Calculated properties

Calculations on RuNi₅Al₆(010) surface (Cmmm) (thickness t = 18.4 Å) with DFT (r2SCAN) yield a surface energy γ of 1.84 J/m².